Calculated properties

Q: What does LDA give for a neutral Ni-on-B antisite (site 3 of 4) in FeCoNi2B4 (Pm) (32-atom cell, from the pure elements)?
A: The defect formation energy is 2.79 eV.

Q: What does PBEsol give for Sc2AlIn3N6 (P2/m)?
A: The mean electron mass is 0.14 electron masses.